Tl2BiSbS4 in Cm by DFT (r2SCAN) → energy of formation -0.44 eV per atom
monoclinic NaAl(TeO3)F2 in P2_1/c, monoclinic by DFT (r2SCAN) → energy of formation -2.41 eV per atom
monoclinic Ga3IrSeS2 in Cm, monoclinic by r²SCAN+rVV10 → energy of formation -0.70 eV per atom
tetragonal Ba4H4ICl3 in P4mm, tetragonal by r²SCAN+rVV10 → energy of formation -1.78 eV per atom